VMo2PtTe8 (vanadium molybdenum platinum telluride) (space group P2/m); rev-vdW-DF2; heat of formation: -0.14 eV atom⁻¹
Ru2IrO6 (ruthenium iridium oxide) (space group P-3m1); rMS-RPBEl; heat of formation: -0.48 eV atom⁻¹
Ba5Zn6 intermetallic (space group P-6m2); HSE06; heat of formation: -0.14 eV atom⁻¹
Sn3CuAg2 intermetallic (space group R-3c); rMS-RPBEl (remark: doubtful: it includes the strain energy of another functional's geometry); heat of formation: 0.00 eV atom⁻¹
Cd2HgZn2Te5 (cadmium mercury zinc telluride) (space group I-4m2); LDA (remark: doubtful: it includes the strain energy of another functional's geometry); heat of formation: -0.30 eV atom⁻¹
Ga7InTe2Se6 (space group P3m1); HSE06+D3(BJ) (remark: doubtful: it includes the strain energy of another functional's geometry); heat of formation: -0.55 eV atom⁻¹
Ta4Ge3P (space group R-3m); r²SCAN+SOC (remark: doubtful: it includes the strain energy of another functional's geometry); heat of formation: -0.10 eV atom⁻¹
AgK5O2Po (space group P4/mmm); r²SCAN; heat of formation: -1.10 eV atom⁻¹
Ce4Pt3AuIn2 (space group Amm2); MS1; heat of formation: -0.96 eV atom⁻¹
TiTaNb3 intermetallic (space group Fmm2); MACE-MPA-0 (machine-learned potential); heat of formation: 0.02 eV atom⁻¹
Ca2FePbO6 (calcium iron lead oxide) (space group I4/m); LDA (remark: not the ground state; doubtful: it includes the strain energy of another functional's geometry); heat of formation: -2.16 eV atom⁻¹
Al2B3N3P2 (space group I-4m2); PBEsol; heat of formation: -0.47 eV atom⁻¹
Mn4ZnGaN2 (manganese zinc gallium nitride) (space group P-6m2); PBEsol; heat of formation: -0.36 eV atom⁻¹
ZnBa3N2O (space group P4/mmm); HSE06; heat of formation: -1.06 eV atom⁻¹
Hf2S3Te (space group C2/m); r²SCAN+rVV10 (remark: doubtful: it includes the strain energy of another functional's geometry); heat of formation: -1.65 eV atom⁻¹
SrAu5 intermetallic (space group P6/mmm); PET-OMat-S (machine-learned potential); heat of formation: -0.47 eV atom⁻¹
Ni3AuSn2 intermetallic (space group P6/mmm); r²SCAN; heat of formation: -0.09 eV atom⁻¹
GaSc3Se3S3 (space group R3); PBEsol; heat of formation: -1.44 eV atom⁻¹
CsRbMgH4 (cesium rubidium magnesium hydride) (space group Cmcm); rVV10 (remark: doubtful: it includes the strain energy of another functional's geometry); heat of formation: -0.34 eV atom⁻¹
MgMnFe2N (space group P4/mmm); LAK (remark: doubtful: it relaxed to a cell whose proportions differ from the given one's by over 8%); heat of formation: -0.04 eV atom⁻¹
NbAu2 intermetallic (space group Fd-3m); PBEsol; heat of formation: 0.29 eV atom⁻¹
Hg4Mg3Se2Te5 (space group R3m); r²SCAN; heat of formation: -0.63 eV atom⁻¹
Pt2RhNiMg4Sb4 (space group I222); HSE06 (remark: doubtful: it includes the strain energy of another functional's geometry); heat of formation: -0.59 eV atom⁻¹
GaAs3Sb4Se4Te8 (space group Pm); vdW-DF2; heat of formation: -0.11 eV atom⁻¹